Compound	Case	Theory	Remark	Most stable charge state for EF at the valence band maximum of orthorhombic HfO2 [e]	Equilibrium defect charge state for EF at the orthorhombic HfO2 CBM [e]
H atom in an interstitial position near the boundary between orthorhombic HfO2(100) and amorphous SiO2	z = 0.7 Å into a-SiO2 (z = 0 at interface 1), nearest bonded atoms 1 O at q = +1 and 1 Si at q = -1	TASK	one site in one model; shallow levels aren't counted	1	-1